{"compound": "uncovered (110) face of tungsten", "system": "surface W atom (bonded to 10 W, and to Si of the adsorbate; level with the adsorbate-free surface's top heavy atom) beside reacted SiF4 (split into F3Si (on W) and F (on W)), coverage = 0.88/nm2", "method": "r2SCAN+rVV10", "remark": "other products may be lower", "minimum bond distance r_min(W–W) [Å]": 2.65, "max. W-W bond distance [Å]": 3.24, "substrate–adsorbate bond distance d(W–Si) [Å]": 2.48}